DFT results

adsorbate-free Al(111), surface Al atom (bonded to 9 Al, and to Zr of the adsorbate; 0.2 Å above the adsorbate-free surface's top heavy atom) beside intact adsorbed ZrCp(NMe2)3, adsorbate coverage of 0.91 per nm²; PBEsol ΔSCF on r2SCAN+rVV10 geometries (remark: its lab check passed, but had no case like this; partly dissociated, with a bond stretched by over 18%); Al 2p3/2 core-level binding energy (CLBE, Fermi-level reference, aligned to one measured peak) 72.51 eV; Al 2p3/2 binding energy shift relative to the substrate peak -0.13 eV
amorphous Al2O3 surface at a coverage of 7.2 F atoms per nm², surface Al atom (bonded to F and 4 O, and to O of the adsorbate; 1.8 Å below the adsorbate-free surface's top heavy atom) beside intact adsorbed W(CO)6, adsorbate coverage of 0.90 per nm²; PBEsol ΔSCF on r2SCAN+rVV10 geometries (remark: its lab check passed, but had no case like this; one small patch, and a learned potential made the glass; the surface is metastable, as it has a lower form; its calibration, in a metal, may not carry over); EB(Al 2p3/2) (adsorbate-free surface E_vac = 0, calibrated to one experimental line) 81.60 eV
clean anatase TiO2(101) surface, Al atom (bonded to 3 C, and to O of the surface) of intact adsorbed AlEt3, adsorbate coverage of 0.86 per nm²; PBEsol ΔSCF on r2SCAN+rVV10 geometries (remark: its lab check passed, but had no case like this; its calibration, in a metal, may not carry over; at best metastable, as a reacted form is lower); EB(Al 2p3/2) (adsorbate-free surface E_vac = 0, calibrated to one experimental line) 77.47 eV
hydroxylated wurtzite ZnO(0001), with 5.6 bridging OH per nm², Al atom (in C4H10Al; bonded to 2 C, and to 2 O of the surface) of reacted AlEt3 (split into C4H10Al (on O) and C2H5 (on Zn)), coverage 0.92 per nm²; PBEsol ΔSCF on r2SCAN+rVV10 geometries (remark: its lab check passed, but had no case like this; the slab has an unscreened polarization field; the slab's own field lowers the top's lines by roughly 0.2 eV against the substrate's; its calibration, in a metal, may not carry over; other products may be lower); EB(Al 2p3/2) (adsorbate-free surface E_vac = 0, calibrated to one experimental line) 76.33 eV